Simulation summary

- In7Sn3 (space group P63mc), Cd substituting for In (6-fold site), 1 in 28: HSE06 substitution energy 0.07 eV